Calculated properties

formula & space group & system & method & remark & result & expt. \\
\hline
(11-20)-oriented NiTeS2 surface & R-3m, No. 166 & 6.8 Å thick film & MACE-MPA-0 (machine-learned potential) & - & surface energy γ 0.35 J m-2 & - \\
D022 TaPd3 & I4/mmm & Mg substituting for Pd (site 1 of 2), 1 in 27 & OFR2 & - & electronic density of states near the Fermi level (within about 0.4 eV) 0.425 states/eV per atom & - \\
TaPd2 & - & (001) thin film, thickness ~12 Å, Ni replacing the outermost Pd atoms & r²SCAN & - & work function Φ 5.22 eV & - \\
copper germanide & Pm-3m, No. 221 & - & PET-OMat-S (machine-learned potential) & - & average volume per atom 12.8 Å3/atom & - \\
CuIn5 & I4/mcm, No. 140 & Au dopant on a Cu site, site fraction 1/4 & HSE06 & - & electronic density of states near the Fermi level (within about 0.4 eV) 0.326 states/eV per atom & - \\
HSbS2 & P-1 & neutral H vacancy, 32-atom cell & LDA & doubtful: the moment doesn't fit the electron count, so bands are partly filled on this k-mesh & total spin magnetic moment of the cell 0.874 μB; max. atomic spin moment m_s 0.120 μB & - \\
ZrTi5N6 & P4/mmm, No. 123 & - & PBEsol & - & electronic density of states near the Fermi level (within about 0.4 eV) 0.398 states/eV per atom & - \\
monoclinic yttrium niobate & - & - & WC & - & calculated maximum bandgap in the neighbourhood of the Fermi energy 3.619 eV; calculated occupied-unoccupied gap 3.619 eV & optical gap 4.3 eV (luminescence excitation spectrum) \\